Simulation summary

With r²SCAN+rVV10, we obtain for a surface Si atom (bonded to 3 Si, and to F of the adsorbate; 0.1 Å below the adsorbate-free surface's top heavy atom) beside reacted XeF2 (split into Xe (with no bond to the surface), F (on Si) and HF (with H from the slab, with no bond to the surface)) on hydrogen-terminated silicon (111) with one hydrogen atom on each outermost silicon atom (coverage 0.87 × 10¹⁴ cm⁻²) (remark: other products may be lower) a minimum Si–Si bond length of 2.34 Å, a longest Si-Si bond distance of 2.35 Å and an interatomic distance of the Si-F bond (substrate to adsorbate) of 1.65 Å.